Simulation summary

CrMoN2 (No. 194), (10-10) surface, film 7.2 angstroms in thickness by PET-OMat-S (machine-learned potential) => specific surface energy 1.81 J m⁻²
ZrTi7N4 (No. 38) by PBE => density of states N(E) averaged over approximately EF ± 0.4 eV 0.533 states/eV per atom
LiCo3Fe3SiGe3 (No. 160) by rSCAN => calculated Eg 0.00 eV
In2Ga3BN6 (P-6) by LDA => hole effective mass (harmonic mean over directions) 2.181 m0
BaSr (Cmmm), (010) surface, 16.8 Å film by PBEsol => density of states N(E) averaged over approximately EF ± 0.2 eV 1.173 states/eV per atom
Cd4Te3Se (No. 215) by PBE => density 5.528 g/cm³, average distance from each atom to its closest neighbor 2.765 Å, cell length a 6.493 Å, Te–neighbour distance averaged over the 4 closest atoms 2.844 Å, Se–neighbour distance averaged over the 4 closest atoms 2.718 Å
InGa2P2As (Cm), (010) surface, 6.0 Å film by PBEsol => electron affinity χ 4.84 eV
Si4Ge3Sn (No. 156), arsenic substitutional on tin (As_Sn), 1 out of 4 by MACE-MPA-0 (machine-learned potential) => substitutional energy -0.28 eV
YSc2AlN4 (No. 1) by PBEsol => hole effective mass (harmonic mean over directions) 0.402 m0, ΔE_mix vs. C2/m YSc3N4 and C2/m YAl3N4 66.97 meV/atom
Sb4Se3Te3 (No. 12), (010) surface, film 6.2 angstroms in thickness by PBE => average distance from each atom to its closest neighbor 2.699 Å, slab thickness d between the centres of the outermost atoms 4.322 Å, shortest interatomic contact 2.475 Å
WMoS4 (No. 187), neutral vacant molybdenum site (Va_Mo), 24-atom simulation cell, with respect to the elemental phases by PBE+rVV10L (remark: doubtful: it includes the strain energy of another functional's geometry) => E_f 6.73 eV
Li2Fe2CS (P4mm) by PBEsol (remark: doubtful) => density of states N(E) averaged over approximately EF ± 0.4 eV 0.478 states/eV per atom
Nb2TiMoN4 (P-3m1) by PBE => cell length a 2.913 Å, lattice parameter c 11.37 Å
elemental iron, (111) thin film, ≈10 Å thick, Fe → Ru substitution at the outermost Fe sites by PBEsol (remark: doubtful) => magnetic moment per atom 0.22 Bohr magnetons per atom
MgAg3 (Imm2) by PBE => ΔEf -0.13 eV per atom
Sc2Nb2AlGa3Sb4 (No. 8) by MACE-MPA-0 (machine-learned potential) => ΔEf -0.29 eV per atom